DFT results

F segregated at the Σ9 (221)[1-10] symmetric tilt grain boundary in bcc Mo, one segregated atom for every 0.89 nm² of boundary by r²SCAN (remark: this method missed its lab check) → segregation energy from a substitutional site in bulk Mo (negative if bound) (most stable site) -2.94 eV